Computed values

| Compound | Space group | System | Theory | Result | observed |
|---|---|---|---|---|---|
| AlPtF6 | C2/m | - | r2SCAN+rVV10 | wavenumber of the lowest-lying optical phonon at the Brillouin zone centre (negative if imaginary) 88.77 cm^-1 | - |
| ordered TiZn0.75Hg0.25 | I4/mmm | - | HSE06 | wavenumber of the lowest-lying optical phonon at the Brillouin zone centre (negative if imaginary) 95.18 cm^-1 | - |
| aluminum antimonide | P6_3/mmc | +2% biaxial strain in the (0001) plane, other dimensions held | HSEsol | wavenumber of the lowest-lying optical phonon at the Brillouin zone centre (negative if imaginary) 103.5 cm^-1 | - |
| ordered In0.5Al0.5P0.5As0.5 | Pmm2 | -0.75% uniaxial strain along [001] | PET-MAD-S 1.6 (machine-learned potential) | wavenumber of the lowest-lying optical phonon at the Brillouin zone centre (negative if imaginary) 51.35 cm^-1 | - |
| anatase titanium dioxide | I4_1/amd | - | HSE06+D3(BJ) | wavenumber of the lowest-lying optical phonon at the Brillouin zone centre (negative if imaginary) 153.9 cm^-1 | - |
| wurtzite indium antimonide | P6_3mc | +4.5% shear strain between [0001] and [1-100] | PBEsol | wavenumber of the lowest-lying optical phonon at the Brillouin zone centre (negative if imaginary) 27.71 cm^-1 | - |
| CuRuMgSi | F-43m | - | PBEsol | wavenumber of the lowest-lying optical phonon at the Brillouin zone centre (negative if imaginary) 148.8 cm^-1; electron-phonon mass enhancement parameter λ 0.474; average distance an electron travels between collisions at 300 K 6.225 nm | - |
| RuLiF6 | P312 | - | PBEsol | wavenumber of the lowest-lying optical phonon at the Brillouin zone centre (negative if imaginary) 115.1 cm^-1 | - |
| BiScSr2O6 | R-3 | on the lattice of Ba2ScBiO6 | HSE06 | wavenumber of the lowest-lying optical phonon at the Brillouin zone centre (negative if imaginary) -28.69 cm^-1 | - |
| Bi2S2Se | R-3m | +0.8% uniaxial strain along [1-100] | rVV10 | wavenumber of the lowest-lying optical phonon at the Brillouin zone centre (negative if imaginary) 41.11 cm^-1 | - |
| ordered Ta0.5Nb0.5N | Pmma | - | HSE06 | wavenumber of the lowest-lying optical phonon at the Brillouin zone centre (negative if imaginary) 139.2 cm^-1 | - |
| AlNaSe2 | C2 | -1.2% uniaxial strain along [010] | r2SCAN | wavenumber of the lowest-lying optical phonon at the Brillouin zone centre (negative if imaginary) 52.79 cm^-1; average high-frequency dielectric constant 2.845; static refractive index n(0) averaged over directions 1.687 | - |
| strontium telluride | P6_3/mmc | at 1.5 GPa | r2SCAN | wavenumber of the lowest-lying optical phonon at the Brillouin zone centre (negative if imaginary) 85.20 cm^-1; average high-frequency dielectric constant 5.378; static refractive index n(0) averaged over directions 2.319; refractive index difference n_e − n_o 0.014 | SrTe (Fm-3m) at ambient pressure: refractive index 2.408 (at 589 nm) |
| HgZn5S4Se2 | P3m1 | - | PBEsol | wavenumber of the lowest-lying optical phonon at the Brillouin zone centre (negative if imaginary) 25.16 cm^-1 | - |
| NiZrSi | P4/nmm | - | MACE-MPA-0 (machine-learned potential) | wavenumber of the lowest-lying optical phonon at the Brillouin zone centre (negative if imaginary) 143.8 cm^-1 | - |
| ordered In0.75Al0.25Sb0.5As0.5 | R3m | -1.2% biaxial strain in the (0001) plane | PBEsol | wavenumber of the lowest-lying optical phonon at the Brillouin zone centre (negative if imaginary) 26.85 cm^-1 | - |
| AuAgW10 | C2/m | - | PBEsol | wavenumber of the lowest-lying optical phonon at the Brillouin zone centre (negative if imaginary) 26.49 cm^-1 | - |
| Zn3V | P6_3/mmc | - | PET-OMat-S (machine-learned potential) | wavenumber of the lowest-lying optical phonon at the Brillouin zone centre (negative if imaginary) 93.92 cm^-1 | - |
| MoZnSrBaO6 | F-43m | - | HSE06 | wavenumber of the lowest-lying optical phonon at the Brillouin zone centre (negative if imaginary) -71.18 cm^-1 | - |
| TaRuNiZn | F-43m | - | LDA | wavenumber of the lowest-lying optical phonon at the Brillouin zone centre (negative if imaginary) 173.2 cm^-1 | - |
| ordered In0.8Al0.2P0.2As0.8 | Imm2 | at 4.5 GPa | CHGNet 0.3.0 (machine-learned potential) | wavenumber of the lowest-lying optical phonon at the Brillouin zone centre (negative if imaginary) -33.53 cm^-1 | - |
| HfO2 | Pa-3 | - | r2SCAN | wavenumber of the lowest-lying optical phonon at the Brillouin zone centre (negative if imaginary) -138.3 cm^-1 | - |
| ordered CsSr0.5Ca0.5Cl3 | Fm-3m | - | BEEF-vdW | wavenumber of the lowest-lying optical phonon at the Brillouin zone centre (negative if imaginary) -31.66 cm^-1 | - |
| Ti3TeSe5 | P31m | - | r2SCAN+D3(BJ) | wavenumber of the lowest-lying optical phonon at the Brillouin zone centre (negative if imaginary) 95.04 cm^-1 | - |